Computed values

[HSE06] Rb₂K₂Sr₃CaSb₄ (Fmm2) (remark: doubtful: it includes the strain energy of another functional's geometry): energy of mixing from RbKCa2Sb2 and RbKSr2Sb2 in the P4mm structure = 2.097 meV/atom